HSE06 gives TaMo35N19 (Cm) a calculated energy band gap of 0.00 eV.
HSE06, as a correction to r²SCAN+rVV10 gives the (001) surface of TlGaO2(OH)2 (P2_1/c) an ionization energy (HSE06) of 7.83 eV and a hybrid-functional (HSE06) electron affinity at the most stable facet of 5.06 eV.
r2SCAN gives the (010) surface of SrHf2(CN2)5 (Pmmm) a surface energy σ of 0.42 J m⁻².
r2SCAN gives Ba8NiTa16O24(PO3)(PO4)15 (R3) a V/N of 13.8 Å³/atom.